Relaxed structures from a DFT study of these cases:
- Si on Ga's site with added H near the interface of Al2O3 on Al0.25Ga0.75N(0001)
- Si on Ga's site near the interface of Al2O3 on Al0.25Ga0.75N(0001)

They can include metastable forms and reference structures, such as a clean host or a free molecule. Learned potentials proposed many of the starting structures, and made any amorphous part.

A periodic cell (Al71Ga55H5N75O79Si, charge +2), relaxed in r2SCAN:
286
Lattice="11.4785 0 0 -0.4415 11.47 0 -0.3357 -0.4538 23.5157" pbc="T T T"
N 3.491 0.885 0.024
N 5.579 3.176 0.054
N 2.53 3.999 0.131
N 10.948 4.792 0.127
N 7.841 5.494 0.08
N 0.802 10.091 0.074
N 0.354 1.68 0.212
N 8.721 2.397 0.164
N 4.712 6.289 0.218
N 6.919 8.591 0.198
N 6.535 0.161 0.333
N 1.734 7.078 0.29
N 10.038 7.842 0.342
N 3.946 9.327 0.266
N 9.114 10.921 0.344
Al 5.174 1.457 0.731
Ga 2.181 2.177 0.723
Ga 7.347 3.718 0.691
Ga 10.472 3.003 0.755
Ga 4.324 4.461 0.771
Ga 1.219 5.25 0.808
Ga 9.567 5.996 0.813
Ga 6.539 6.762 0.788
Ga 2.564 10.623 0.763
Ga 10.955 11.336 0.816
Al 8.282 0.717 0.89
Al 3.485 7.571 0.852
Ga 0.355 8.351 0.853
Ga 8.662 9.093 0.904
Al 5.664 9.833 0.868
N 5.167 1.388 2.685
N 2.146 2.163 2.708
N 10.51 2.965 2.719
N 7.395 3.723 2.705
N 4.311 4.487 2.739
N 3.393 7.554 2.747
N 2.546 10.663 2.735
N 8.238 0.676 2.778
N 1.233 5.298 2.771
N 9.606 6.007 2.777
N 6.521 6.796 2.757
N 0.39 8.302 2.804
N 8.718 9.088 2.83
N 5.658 9.886 2.764
N 10.941 11.365 2.77
Al 6.497 0.18 3.343
Al 3.437 0.928 3.334
Ga 5.634 3.188 3.317
Ga 2.544 3.969 3.337
Ga 3.864 9.36 3.345
Ga 0.361 1.694 3.353
Ga 8.73 2.47 3.356
Ga 10.945 4.74 3.377
Ga 7.827 5.497 3.361
Ga 4.748 6.278 3.351
Al 1.677 7.039 3.373
Ga 10.064 7.802 3.359
Ga 6.95 8.576 3.413
Ga 0.803 10.11 3.395
Ga 9.157 10.883 3.401
N 6.515 0.173 5.253
N 3.396 0.888 5.26
N 0.304 1.713 5.325
N 8.778 2.464 5.33
N 5.643 3.211 5.288
N 2.539 3.968 5.301
N 7.814 5.543 5.34
N 4.794 6.312 5.322
N 1.655 7.03 5.287
N 10.032 7.829 5.326
N 3.837 9.381 5.309
N 10.918 4.702 5.361
N 6.999 8.559 5.391
N 0.814 10.112 5.363
N 9.164 10.815 5.383
Ga 8.277 0.67 5.924
Ga 5.166 1.427 5.891
Ga 2.092 2.184 5.938
Al 10.498 2.949 5.945
Ga 7.412 3.725 5.911
Ga 4.315 4.501 5.881
Ga 1.223 5.241 5.939
Ga 9.608 6.027 5.892
Al 6.525 6.803 5.914
Ga 3.426 7.575 5.902
Ga 0.334 8.313 5.904
Al 8.747 9.058 5.929
Ga 5.629 9.864 5.908
Al 2.543 10.625 5.916
Ga 11.381 -0.086 5.959
N 5.149 1.444 7.849
N 4.268 4.494 7.829
N 6.532 6.816 7.817
N 2.538 10.585 7.824
N -0.076 -0.062 7.936
N 8.289 0.674 7.902
N 2.047 2.218 7.924
N 10.489 2.915 7.868
N 7.456 3.715 7.879
N 1.25 5.213 7.925
N 9.662 6.139 7.897
N 3.406 7.618 7.864
N 0.217 8.256 7.914
N 8.872 8.959 7.916
N 5.595 9.86 7.871
Ga 5.626 3.238 8.43
Ga 4.744 6.292 8.409
Si 10.088 7.759 8.445
Ga 6.483 0.193 8.488
Ga 3.381 0.914 8.504
Al 0.327 1.686 8.546
Al 8.746 2.442 8.459
Al 2.576 3.953 8.474
Ga 10.924 4.715 8.502
Ga 7.838 5.539 8.468
Ga 1.675 7.023 8.499
Ga 6.961 8.607 8.458
Al 3.838 9.368 8.454
Ga 0.782 10.088 8.533
Ga 9.2 10.866 8.521
N 4.779 6.278 10.329
N 10.221 7.602 10.251
N 3.787 9.412 10.349
N 6.416 0.224 10.448
N 8.764 2.495 10.354
N 5.599 3.279 10.366
N 2.659 3.963 10.385
N 7.822 5.561 10.414
N 6.838 8.748 10.401
N 3.344 0.882 10.476
N 0.292 1.659 10.498
N 10.89 4.666 10.47
N 1.726 7 10.465
N 0.812 10.028 10.494
N 9.175 10.94 10.468
H 9.618 8.294 10.667
Ga 7.382 3.74 10.918
Ga 1.253 5.176 10.891
Ga 5.085 1.535 11.027
Al 4.381 4.561 10.989
Ga 6.494 6.862 10.983
Ga 3.511 7.588 10.972
Al 5.458 9.955 10.977
Ga 8.197 0.792 11.057
Ga 2.074 2.223 11.077
Al 10.463 2.909 11.058
Al 2.513 10.604 11.109
Ga -0.073 -0.188 11.21
Ga 9.557 5.907 11.188
Ga 0.445 8.24 11.151
Ga 8.252 9.573 11.321
H 8.224 0.524 12.582
O 7.338 3.351 12.736
O 4.762 4.77 12.742
O 1.18 4.983 12.71
O 6.62 7.358 12.727
O 9.085 8.875 12.743
O 5.318 9.938 12.724
O 4.723 2.023 12.842
O 3.896 7.49 12.768
O 10.402 2.972 12.87
O 2.563 10.754 12.895
O 1.865 2.417 12.988
O 9.041 6.077 12.988
O 0.229 7.843 13.003
O -0.261 10.699 12.988
Al 5.692 3.378 13.634
Al 8.17 7.586 13.589
Al 0.511 3.57 13.681
Al 5.326 8.318 13.711
Al 8.753 2.858 13.765
Al 4.016 6.042 13.797
Al 0.862 6.358 13.785
Al 4.135 10.773 13.862
Al 3.312 2.167 13.996
Al 10.608 9.162 13.987
Al 1.143 11.133 14.184
O 8.701 1.26 14.574
O -0.336 5.314 14.576
O 2.432 6.174 14.638
O 6.989 8.576 14.739
O 5.574 0.414 14.82
O 4.162 3.534 14.836
Al 9.375 5.684 14.818
O 5.123 6.792 14.909
O 9.64 7.603 14.941
O 4.254 9.324 14.871
O 3.138 0.643 14.957
O 0.459 0.777 15.064
O 6.724 2.916 15.07
O 9.049 3.944 15.063
O 0.735 9.605 15.097
O 9.464 10.188 15.068
Al 10.177 0.444 15.248
Al 7.073 1.087 15.443
O 0.895 3.34 15.402
O 7.549 5.868 15.466
Al 8.011 9.552 15.852
Al 6.528 7.239 16.012
Al 7.513 4.15 16.179
Al -0.078 4.741 16.337
Al 4.552 0.761 16.371
Al 2.38 6.368 16.414
O 7.298 11.026 16.421
Al 0.566 1.925 16.56
Al 4.357 3.871 16.585
Al 4.05 9.045 16.569
O 2.537 8.115 16.718
O 10.308 1.305 16.755
O 9.766 5.694 16.783
O 0.745 6.189 16.818
Al 0.998 9.1 16.772
Al 9.672 7.47 16.925
O 6.181 1.358 17.041
O 8.007 8.154 16.954
O 3.826 2.268 17.116
O 5.944 4.446 17.208
O 5.332 7.955 17.22
O 3.268 5.118 17.278
O 10.802 8.802 17.288
O 3.975 10.675 17.305
O -0.183 3.418 17.549
O 8.502 3.718 17.662
Al 7.179 0.304 17.951
O 1.529 1.318 17.981
Al 9.622 2.395 17.954
O 1.569 9.804 18.354
Al 9.085 5.251 18.565
O 8.504 1.122 18.66
Al 3.272 2.235 18.803
O 9.732 7.105 18.84
Al 5.075 7.587 18.946
Al 5.895 4.553 19.045
Al 10.287 9.234 18.972
Al 1.533 -0.083 19.1
O 5.912 10.719 19.101
O 2.113 3.594 19.206
O 8.685 10.024 19.208
Al 4.097 10.577 19.233
O -0.625 10.939 19.178
Al 0.288 3.375 19.344
Al 2.929 5.225 19.25
O 4.652 5.922 19.292
O 1.683 6.564 19.343
O 3.747 8.736 19.257
O 3.404 0.529 19.473
O 10.574 2.07 19.478
O 4.795 3.194 19.513
O 10.65 4.848 19.49
Al 1.948 8.368 19.527
Al 9.857 0.406 19.579
O 7.53 5.127 19.573
Al -0.182 6.579 19.703
Al 7.114 9.612 19.739
O 6.501 8.018 19.811
O 0.114 8.432 19.948
O 1.586 -0.347 21.022
O 6.71 1.988 21.224
O 0.548 3.535 21.224
O 3.041 5.044 21.177
O 3.985 10.528 21.2
O 9.299 0.53 21.303
O 2.045 8.582 21.349
O 3.409 2.208 21.433
Al 5.224 2.851 21.408
O 5.789 4.676 21.425
O 8.93 3.766 21.478
Al 7.586 5.045 21.513
O 10.811 6.288 21.464
O 7.236 9.677 21.509
Al 3.183 0.378 21.554
O 8.015 6.84 21.614
O 4.82 7.556 21.603
O 10.022 9.196 21.633
Al 0.472 9.518 21.634
Al 10.589 4.463 21.724
Al 8.327 2.036 21.778
Al 2.24 3.558 21.76
Al 6.622 7.991 21.76
Al 4.466 5.811 21.863
Al 3.667 8.919 21.912
Al 9.624 7.459 22.027
Al 8.749 10.396 22.038
H 0.008 1.2 22.705
H 6.231 -0.312 22.822
H 1.365 6.645 22.784

A periodic cell (Al71Ga55H5N75O79Si, charge +2), relaxed in r2SCAN:
286
Lattice="11.4785 0 0 -0.4415 11.47 0 -0.3357 -0.4538 23.5157" pbc="T T T"
N 3.482 0.884 0.019
N 5.565 3.171 0.041
N 8.711 2.391 0.141
N 2.526 3.994 0.115
N 10.935 4.797 0.136
N 7.833 5.495 0.113
N 0.795 10.093 0.063
N 0.352 1.672 0.19
N 4.697 6.29 0.202
N 6.905 8.598 0.183
N 6.526 0.162 0.322
N 1.731 7.081 0.264
N 3.937 9.329 0.259
N 9.106 10.925 0.33
N 10.027 7.834 0.366
Al 5.162 1.454 0.721
Ga 2.176 2.176 0.712
Ga 10.465 2.985 0.714
Ga 7.332 3.699 0.659
Ga 4.317 4.461 0.754
Ga 1.229 5.255 0.772
Ga 9.558 5.992 0.818
Ga 6.513 6.776 0.76
Al 3.478 7.576 0.839
Ga 0.364 8.357 0.825
Ga 2.557 10.625 0.755
Ga 10.948 11.333 0.804
Al 8.271 0.716 0.875
Ga 8.64 9.108 0.881
Al 5.65 9.838 0.858
N 5.156 1.382 2.676
N 2.142 2.164 2.7
N 10.505 2.932 2.679
N 7.375 3.688 2.669
N 4.313 4.487 2.727
N 1.258 5.305 2.738
N 6.482 6.819 2.725
N 3.379 7.562 2.736
N 2.541 10.666 2.729
N 8.229 0.678 2.764
N 0.405 8.314 2.776
N 8.695 9.11 2.805
N 5.649 9.889 2.754
N 10.937 11.356 2.761
N 9.599 6.005 2.888
Al 6.489 0.18 3.339
Al 3.432 0.926 3.335
Ga 0.364 1.678 3.349
Ga 8.724 2.463 3.345
Ga 5.615 3.173 3.314
Ga 2.555 3.964 3.333
Ga 11.018 4.668 3.285
Ga 7.71 5.465 3.259
Ga 4.719 6.284 3.347
Ga 10.082 7.897 3.283
Ga 3.859 9.364 3.345
Al 1.674 7.046 3.37
Ga 6.936 8.585 3.409
Ga 0.81 10.118 3.4
Ga 9.148 10.899 3.399
N 6.515 0.174 5.245
Ga 9.577 5.992 5.154
N 3.392 0.889 5.259
N 0.301 1.717 5.316
N 8.778 2.469 5.313
N 5.634 3.207 5.281
N 2.531 3.976 5.294
N 10.938 4.679 5.295
N 7.752 5.523 5.259
N 4.778 6.316 5.313
N 1.638 7.039 5.285
N 10.027 7.839 5.284
N 3.834 9.384 5.306
N 6.997 8.556 5.376
N 0.809 10.104 5.365
N 9.164 10.814 5.372
Ga 8.276 0.67 5.926
Ga 5.165 1.422 5.902
Ga 2.091 2.188 5.943
Al 10.493 2.951 5.944
Ga 7.405 3.715 5.91
Ga 4.31 4.503 5.885
Ga 1.219 5.253 5.943
Al 6.511 6.806 5.902
Ga 3.416 7.584 5.914
Ga 0.318 8.311 5.936
Al 8.74 9.059 5.938
Ga 5.627 9.867 5.915
Al 2.543 10.625 5.928
Ga 11.382 -0.083 5.962
H 9.732 6.249 7.106
N 4.268 4.499 7.828
N 6.528 6.807 7.792
N 2.553 10.594 7.831
N -0.059 -0.039 7.924
N 8.296 0.693 7.89
N 5.163 1.443 7.854
N 2.056 2.232 7.923
N 10.495 2.94 7.862
N 7.459 3.723 7.867
N 1.243 5.231 7.922
N 3.396 7.63 7.87
N 0.197 8.283 7.947
N 8.872 8.987 7.894
N 5.605 9.864 7.867
N 9.665 6.19 8.113
Ga 5.626 3.238 8.442
Ga 4.735 6.301 8.417
Ga 6.502 0.192 8.515
Ga 3.393 0.925 8.519
Al 8.751 2.452 8.474
Al 2.577 3.968 8.484
Ga 7.788 5.532 8.508
Ga 1.66 7.046 8.528
Ga 6.96 8.598 8.463
Al 3.857 9.378 8.48
Ga 9.213 10.902 8.524
Al 0.336 1.703 8.554
Ga 10.952 4.706 8.565
Si 10.078 7.874 8.595
Ga 0.799 10.119 8.556
N 4.766 6.287 10.331
N 10.067 7.804 10.345
N 8.781 2.475 10.352
N 5.609 3.278 10.372
N 2.655 3.987 10.39
N 7.81 5.546 10.432
N 6.939 8.702 10.382
N 3.856 9.42 10.369
N 6.461 0.213 10.469
N 3.367 0.897 10.483
N 0.302 1.693 10.497
N 10.881 4.71 10.507
N 1.688 7.038 10.484
N 0.849 10.056 10.505
N 9.215 10.897 10.454
Ga 7.404 3.714 10.935
Ga 1.254 5.206 10.921
Ga 5.122 1.523 11.041
Al 4.387 4.567 10.995
Ga 6.491 6.867 10.987
Ga 3.499 7.608 10.987
Ga 8.724 9.141 11.018
Al 5.59 9.919 11.006
Ga 8.273 0.699 11.081
Ga 2.087 2.236 11.084
Al 10.458 2.931 11.073
Al 2.559 10.609 11.123
Ga -0.059 -0.167 11.209
Ga 9.539 6.01 11.187
Ga 0.362 8.28 11.164
H 8.32 0.678 12.612
O 4.757 4.776 12.746
O 1.186 4.996 12.735
O 6.607 7.352 12.736
O 5.335 9.915 12.739
O 4.729 2.037 12.848
O 7.34 3.365 12.756
O 3.879 7.482 12.78
O 9.093 8.934 12.802
O 10.406 2.98 12.884
O 2.589 10.78 12.909
O 1.867 2.43 12.993
O 9.023 6.118 12.993
O 0.225 7.864 13.023
O -0.243 10.725 12.99
Al 5.692 3.394 13.638
Al 8.164 7.648 13.578
Al 0.51 3.578 13.691
Al 5.324 8.302 13.715
Al 8.757 2.85 13.768
Al 3.998 6.035 13.811
Al 0.847 6.378 13.799
Al 4.163 10.747 13.849
Al 3.315 2.175 13.997
Al 10.58 9.189 13.972
Al 1.143 11.156 14.198
O 8.691 1.277 14.626
O -0.355 5.337 14.588
O 2.416 6.182 14.66
O 5.55 0.413 14.822
O 4.146 3.556 14.838
Al 9.347 5.702 14.805
O 6.974 8.572 14.758
O 5.111 6.782 14.921
O 4.245 9.313 14.874
O 3.104 0.684 14.99
O 9.618 7.603 14.976
O 0.442 0.797 15.073
O 6.696 2.92 15.086
O 9.035 3.955 15.061
O 0.74 9.632 15.11
O 9.467 10.195 15.111
Al 10.167 0.448 15.273
O 0.874 3.355 15.416
Al 7.049 1.092 15.45
O 7.535 5.862 15.501
Al 7.999 9.556 15.86
Al 6.517 7.238 16.018
Al 7.502 4.15 16.182
Al -0.106 4.748 16.341
Al 4.518 0.764 16.365
Al 2.36 6.367 16.43
O 7.27 11.024 16.428
Al 0.556 1.934 16.566
Al 4.344 3.878 16.586
Al 4.036 9.04 16.568
O 2.521 8.113 16.739
O 10.31 1.293 16.79
O 9.751 5.695 16.811
Al 0.991 9.113 16.774
O 0.733 6.174 16.854
Al 9.657 7.476 16.913
O 6.15 1.357 17.047
O 7.994 8.168 16.979
O 3.809 2.279 17.123
O 5.928 4.446 17.216
O 5.316 7.953 17.227
O 3.258 5.122 17.3
O 10.803 8.791 17.297
O 3.954 10.672 17.305
O -0.205 3.425 17.563
O 8.483 3.716 17.671
Al 7.154 0.307 17.951
O 1.518 1.335 18.003
Al 9.604 2.396 17.961
O 1.563 9.811 18.364
Al 9.075 5.257 18.561
O 8.481 1.121 18.666
Al 3.247 2.234 18.801
O 9.723 7.115 18.862
Al 5.064 7.586 18.948
Al 5.883 4.552 19.036
Al 10.275 9.223 18.97
Al 1.519 -0.08 19.104
O 5.897 10.713 19.099
O 2.096 3.595 19.231
Al 2.915 5.227 19.248
O 8.68 10.025 19.22
Al 4.082 10.576 19.222
O -0.635 10.934 19.18
Al 0.269 3.37 19.348
O 4.643 5.923 19.316
O 3.739 8.735 19.27
O 1.671 6.567 19.357
O 3.394 0.53 19.478
O 10.55 2.071 19.491
O 4.781 3.2 19.521
O 10.63 4.847 19.523
Al 1.94 8.371 19.525
Al 9.844 0.399 19.566
O 7.516 5.13 19.576
Al -0.191 6.584 19.707
Al 7.103 9.607 19.725
O 6.495 8.011 19.811
O 0.107 8.441 19.96
O 1.573 -0.343 21.024
O 6.697 1.987 21.216
O 0.529 3.525 21.238
O 3.026 5.045 21.178
O 3.979 10.532 21.201
O 9.29 0.527 21.295
O 3.399 2.204 21.431
Al 5.21 2.85 21.393
O 5.785 4.674 21.443
O 2.037 8.584 21.35
Al 3.176 0.378 21.542
O 8.913 3.77 21.486
Al 7.575 5.046 21.493
O 10.808 6.296 21.479
O 7.222 9.677 21.5
O 8.004 6.835 21.627
O 4.812 7.559 21.603
O 10.008 9.186 21.648
Al 0.463 9.517 21.62
Al 2.229 3.552 21.739
Al 10.573 4.471 21.702
Al 6.61 7.994 21.745
Al 8.318 2.03 21.753
Al 4.455 5.813 21.841
Al 3.66 8.923 21.901
Al 9.612 7.455 22.037
Al 8.737 10.395 22.021
H 0.02 1.181 22.684
H 6.218 -0.312 22.811
H 1.372 6.655 22.758

A periodic cell (Al71Ga55H5N75O79Si, charge +2), relaxed in r2SCAN:
286
Lattice="11.4785 0 0 -0.4415 11.47 0 -0.3357 -0.4538 23.5157" pbc="T T T"
N 3.493 0.895 0.011
N 5.577 3.181 0.05
N 2.532 4.001 0.114
N 10.942 4.795 0.096
N 7.834 5.496 0.069
N 0.8 10.092 0.089
N 0.354 1.694 0.188
N 8.717 2.404 0.155
N 4.715 6.29 0.198
N 6.914 8.594 0.186
N 3.951 9.333 0.244
N 6.533 0.167 0.321
N 1.727 7.088 0.314
N 9.104 10.931 0.325
N 10.042 7.848 0.364
Al 5.175 1.465 0.72
Ga 2.182 2.182 0.708
Ga 10.467 3.012 0.736
Ga 7.342 3.721 0.681
Ga 2.582 10.633 0.73
Ga 4.322 4.466 0.757
Ga 1.211 5.236 0.774
Ga 9.561 5.982 0.783
Ga 6.538 6.764 0.775
Al 3.502 7.579 0.822
Ga 10.94 11.359 0.777
Al 8.277 0.728 0.877
Ga 0.352 8.362 0.864
Ga 8.646 9.111 0.878
Al 5.663 9.842 0.852
N 5.174 1.398 2.676
N 2.149 2.162 2.697
N 10.506 2.978 2.705
N 7.393 3.726 2.697
N 4.312 4.492 2.729
N 1.231 5.275 2.736
N 9.597 5.987 2.747
N 6.529 6.801 2.747
N 3.424 7.562 2.712
N 2.579 10.683 2.7
N 10.923 11.401 2.732
N 8.238 0.684 2.766
N 8.696 9.111 2.803
N 5.657 9.895 2.75
N 0.394 8.308 2.9
Al 6.499 0.188 3.337
Al 3.454 0.945 3.33
Ga 0.357 1.722 3.346
Ga 5.636 3.194 3.315
Ga 2.551 3.961 3.332
Ga 4.763 6.277 3.346
Al 1.747 6.978 3.29
Ga 9.969 7.78 3.279
Ga 3.874 9.366 3.337
Ga 0.832 10.227 3.305
Ga 8.729 2.477 3.351
Ga 10.943 4.744 3.373
Ga 7.821 5.491 3.361
Ga 6.935 8.584 3.409
Ga 9.151 10.899 3.392
N 6.52 0.177 5.244
N 1.704 6.996 5.213
Ga 0.368 8.331 5.177
N 3.403 0.894 5.255
N 0.305 1.726 5.315
N 8.782 2.471 5.321
N 5.645 3.217 5.283
N 2.538 3.974 5.293
N 7.826 5.552 5.335
N 4.795 6.316 5.312
N 10.022 7.833 5.28
N 3.837 9.385 5.297
N 0.831 10.161 5.294
N 10.916 4.721 5.356
N 7.004 8.563 5.38
N 9.172 10.821 5.366
Ga 8.28 0.677 5.925
Ga 5.175 1.431 5.9
Ga 2.096 2.189 5.942
Al 10.496 2.962 5.95
Ga 7.415 3.73 5.916
Ga 4.316 4.504 5.885
Ga 1.22 5.242 5.943
Ga 9.612 6.043 5.923
Al 6.526 6.804 5.911
Ga 3.437 7.584 5.908
Al 8.751 9.07 5.937
Ga 5.634 9.871 5.913
Al 2.556 10.632 5.921
Ga 11.38 -0.072 5.956
H 0.114 8.324 7.139
N 4.261 4.495 7.829
N 6.516 6.805 7.801
N 2.537 10.588 7.827
N -0.063 -0.046 7.919
N 8.294 0.679 7.89
N 5.159 1.44 7.853
N 2.051 2.226 7.922
N 10.489 2.936 7.866
N 7.452 3.711 7.874
N 1.24 5.232 7.921
N 9.64 6.169 7.926
N 3.388 7.627 7.864
N 8.856 8.972 7.892
N 5.589 9.863 7.865
N 0.169 8.277 8.148
Ga 5.623 3.236 8.442
Ga 4.735 6.293 8.419
Ga 6.497 0.189 8.514
Ga 3.391 0.925 8.519
Al 8.746 2.442 8.473
Al 2.569 3.963 8.483
Ga 10.907 4.739 8.528
Ga 7.812 5.53 8.486
Ga 6.939 8.594 8.46
Al 3.845 9.375 8.481
Ga 9.208 10.884 8.527
Al 0.325 1.708 8.552
Ga 1.688 7.011 8.554
Si 9.977 7.774 8.594
Ga 0.798 10.159 8.605
N 4.751 6.282 10.333
N 10.021 7.757 10.346
N 8.77 2.462 10.352
N 5.594 3.27 10.373
N 2.644 3.979 10.389
N 7.797 5.534 10.421
N 6.922 8.697 10.379
N 3.841 9.414 10.37
N 6.451 0.206 10.468
N 3.356 0.887 10.483
N 0.293 1.684 10.497
N 10.864 4.707 10.485
N 1.68 7.028 10.497
N 0.836 10.051 10.533
N 9.209 10.881 10.456
Ga 7.392 3.704 10.927
Ga 1.233 5.191 10.915
Ga 5.113 1.516 11.043
Al 4.375 4.56 10.995
Ga 6.483 6.857 10.982
Ga 3.49 7.603 10.997
Ga 8.707 9.126 11.018
Al 5.578 9.913 11.005
Ga 8.264 0.688 11.082
Ga 2.077 2.228 11.085
Al 10.447 2.928 11.062
Al 2.551 10.602 11.137
Ga -0.075 -0.169 11.226
Ga 9.517 5.985 11.192
Ga 0.334 8.261 11.159
H 8.312 0.658 12.612
O 4.749 4.772 12.745
O 1.17 4.988 12.73
O 6.602 7.348 12.732
O 5.327 9.912 12.738
O 4.722 2.031 12.849
O 7.333 3.36 12.751
O 3.876 7.48 12.787
O 9.087 8.926 12.8
O 10.399 2.979 12.876
O 2.583 10.776 12.919
O 1.861 2.424 12.993
O 9.011 6.107 12.999
O 0.213 7.857 13.019
O -0.254 10.725 13.003
Al 5.687 3.389 13.637
Al 8.158 7.64 13.577
Al 0.502 3.571 13.689
Al 5.322 8.298 13.716
Al 8.751 2.85 13.766
Al 3.995 6.03 13.813
Al 0.839 6.372 13.795
Al 4.16 10.745 13.853
Al 3.308 2.174 14
Al 10.572 9.183 13.976
Al 1.139 11.151 14.204
O 8.689 1.275 14.622
O -0.36 5.335 14.59
O 2.409 6.178 14.654
O 5.55 0.411 14.823
O 4.142 3.555 14.838
Al 9.342 5.698 14.81
O 6.971 8.567 14.758
O 5.108 6.777 14.923
O 4.245 9.31 14.877
O 3.103 0.682 14.994
O 9.616 7.601 14.976
O 0.442 0.793 15.078
O 6.694 2.918 15.085
O 9.031 3.95 15.062
O 0.737 9.625 15.111
O 9.463 10.193 15.113
Al 10.164 0.446 15.272
Al 7.049 1.09 15.449
O 0.871 3.352 15.413
O 7.533 5.86 15.504
Al 7.996 9.553 15.86
Al 6.515 7.234 16.021
Al 7.499 4.146 16.185
Al -0.106 4.748 16.34
Al 4.519 0.764 16.366
Al 2.359 6.367 16.426
O 7.269 11.022 16.428
Al 0.554 1.933 16.567
Al 4.345 3.878 16.586
Al 4.036 9.04 16.57
O 2.522 8.112 16.739
O 10.306 1.296 16.787
O 9.75 5.694 16.812
Al 0.99 9.11 16.776
O 0.732 6.174 16.853
Al 9.657 7.475 16.917
O 6.151 1.356 17.047
O 7.993 8.166 16.981
O 3.81 2.279 17.123
O 5.928 4.444 17.219
O 5.316 7.953 17.229
O 3.26 5.125 17.295
O 10.802 8.793 17.299
O 3.954 10.672 17.307
O -0.204 3.426 17.561
O 8.484 3.715 17.674
Al 7.157 0.306 17.95
O 1.515 1.337 18.004
Al 9.603 2.396 17.962
O 1.565 9.812 18.364
Al 9.077 5.256 18.564
O 8.483 1.119 18.667
Al 3.259 2.239 18.803
O 9.729 7.112 18.861
Al 5.067 7.585 18.95
Al 5.887 4.552 19.043
Al 10.28 9.227 18.972
Al 1.522 -0.078 19.105
O 5.9 10.711 19.098
O 2.106 3.599 19.221
Al 2.918 5.232 19.244
O 8.684 10.024 19.227
Al 4.085 10.578 19.221
O -0.632 10.937 19.184
Al 0.281 3.363 19.341
O 4.644 5.922 19.312
O 3.741 8.735 19.277
O 1.674 6.571 19.354
O 3.394 0.532 19.479
O 10.554 2.071 19.488
O 4.79 3.191 19.519
O 10.635 4.843 19.529
Al 1.941 8.373 19.526
Al 9.846 0.403 19.57
O 7.521 5.137 19.575
Al -0.186 6.585 19.705
Al 7.105 9.605 19.724
O 6.5 8.008 19.809
O 0.11 8.443 19.961
O 1.579 -0.345 21.031
O 6.699 1.975 21.226
O 0.542 3.516 21.225
O 3.03 5.051 21.177
O 3.984 10.536 21.195
O 9.293 0.533 21.299
O 3.408 2.21 21.43
Al 5.219 2.849 21.393
O 5.787 4.67 21.422
O 2.04 8.583 21.355
Al 3.183 0.383 21.537
O 8.915 3.766 21.471
Al 7.58 5.047 21.5
O 10.824 6.3 21.477
O 7.224 9.676 21.5
O 8.023 6.843 21.623
O 4.822 7.556 21.598
Al 0.467 9.516 21.625
Al 2.237 3.557 21.739
Al 10.58 4.465 21.675
Al 6.621 7.99 21.746
O 10.02 9.198 21.65
Al 8.321 2.036 21.764
Al 4.466 5.81 21.837
Al 3.671 8.922 21.886
Al 9.63 7.462 22.034
Al 8.736 10.398 22.016
H 0.012 1.23 22.681
H 6.227 -0.303 22.81
H 1.337 6.676 22.808
